tetragonal barium iron arsenide (101) surface (I4/mmm), thickness t = 7.6 Å; CHGNet 0.3.0 (machine-learned potential); surface energy 0.43 J m-2
monoclinic C5GeSi2 (010) surface (Cm), thickness t = 4.5 Å; GGA-PBE; surface energy 2.20 J m-2
cubic gallium(III) antimonide (110) surface, thickness t = 17.1 Å; PET-OMat-S+D3(BJ) (machine-learned potential); surface energy 0.67 J m-2
orthorhombic PdSi2Ti (100) surface (Pmn2_1), thickness t = 7.8 Å; GGA-PBEsol; surface energy 1.37 J m-2
CuPt-ordered GaAs0.5Sb0.5 (11-20) surface, thickness t = 6.4 Å; GGA-PBE; surface energy 0.49 J m-2
cubic ThTl3 (111) surface (Pm-3m), thickness t = 11.0 Å; optB86b-vdW (remark: doubtful: it includes the strain energy of another functional's geometry); surface energy 0.86 J m-2
trigonal Co2Fe (0001) surface (P-3m1), thickness t = 12.3 Å; PET-OMat-S (machine-learned potential); surface energy 2.12 J m-2
orthorhombic strontium zincate (001) surface (Pnma), thickness t = 5.6 Å; vdW-DF-C09 (remark: doubtful: it includes the strain energy of another functional's geometry); surface energy 1.35 J m-2
baddeleyite-type hafnium(IV) oxide (001) surface, thickness t = 7.8 Å; AM05 (remark: doubtful: it includes the strain energy of another functional's geometry); surface energy 1.49 J m-2
Fe3Ni2 (R-3m), (0001) surface, 4.0 Å film; r²SCAN (remark: doubtful: it includes the strain energy of another functional's geometry); surface energy 2.41 J m-2
monoclinic ordered Ga0.5Al0.5Sb (010) surface (Cm), thickness t = 11.0 Å; LDA (remark: doubtful: it includes the strain energy of another functional's geometry); surface energy 0.69 J m-2
TaMo2 (Fmmm), (100) surface, 7.9 Å film; PET-OMat-S (machine-learned potential); surface energy 3.19 J m-2